Calculated properties

Crystal	Space group	System	Functional	Result
(101̄2) hexagonal SrCuAs surface	P6₃/mmc, No. 194	terminated by CuAs over 2 Sr, from the bulk band edges	DFT-HSE06	valence band maximum below the vacuum level 3.10 eV
(100) cubic YGaF₆ surface	Fm3̄m, No. 225	terminated by F over YGaF₄, from the bulk band edges	DFT-r2SCAN	E_vac − E_CBM 3.90 eV
sapphire (aluminium oxide)	-	defect pair of a carbon substitutional on aluminum and a germanium substitutional on aluminum	DFT-r2SCAN	(+2/+1) charge transition level above the VBM 3.47 eV; (+1/0) charge transition level above the VBM 3.99 eV
(100) orthorhombic MnSiON surface	Pca2₁, No. 29	terminated by Mn over Si	DFT-r2SCAN	azimuthally averaged tensile surface stress -2.5 N/m